HSE06 on r²SCAN geometries run on amorphous InGaZnO₄ generated with a cooling rate of 3 K/ps, O atom (bonded to 1 In, 1 Ga and 1 Zn; 3.57 Å from the defect) at interstitial H (charge +1; as a hydroxyl; nearest metals Zn at 2.3 Å, In at 2.7 Å, In at 2.7 Å, In at 2.8 Å and Zn at 3.0 Å) (remark: such values missed their lab check; a learned potential made the glass) finished: ¹⁷O quadrupolar coupling constant C_Q = 4.65 MHz